DFT results

Crystal & Symmetry & Method & Volume [Å³/atom] \\
\hline
cubic Li4RhF7 & F-43m, cubic & r2SCAN meta-GGA & 12.0 \\